Simulation summary

Task: estimate the DFT (LDA) result for a Cs3Ag2Cl3Br2(100) slab (No. 139) (5.1 Å film).
Answer: computed energy band gap 2.82 eV

Q: What does rVV10 give for Cu5Al (No. 189)?
A: The computed energy band gap is 0.00 eV.

Q: What does DFT-HSE06 give for CdN6 (No. 5)?
A: The computed energy band gap is 4.02 eV.

Task: estimate the DFT-HSE06 result for a Pb5CdSe6(010) slab (No. 12) (19.1 Å film).
Answer: computed energy band gap 1.12 eV